Simulation summary

## stannite Cu2SiTe4Zn, lead replacing silicon, 1/5 substitution
r2SCAN+rVV10 results
energy of substitution: 0.19 eV

## Ni12P7Sc2 [P-6, no. 174], hafnium replacing scandium (15-fold site), 1/4 substitution
PET-OMat-S (machine-learned potential) results
energy of substitution: 0.51 eV

## GaNiPt2 [P4/mmm, no. 123], zinc replacing platinum, 1/16 substitution
SG4 results
energy of substitution: -0.14 eV

## Cd2Hg3Te7Zn2 [Cm, no. 8], selenium replacing tellurium (site 3 of 7), 1/21 substitution
DFT (r2SCAN) results
energy of substitution: -0.07 eV

## trichromium dicarbide [Cmcm, no. 63], manganese replacing chromium (site 1 of 2), 1/18 substitution
BEEF-vdW results
remark: doubtful: it includes the strain energy of another functional's geometry
energy of substitution: 0.11 eV

## HfN2Sc [P63/mmc, no. 194], carbon replacing nitrogen, 1/16 substitution
r2SCAN+D3(BJ) results
energy of substitution: 2.14 eV

## CaHfK2Se4 [P2/m, no. 10], rubidium replacing potassium (site 2 of 2), 1/8 substitution
hybrid DFT (HSE06) results
remark: doubtful: it includes the strain energy of another functional's geometry
energy of substitution: 0.23 eV

## CuAu-type IrNb, scandium replacing iridium, 1/16 substitution
r2SCAN+rVV10+SOC results
energy of substitution: 1.22 eV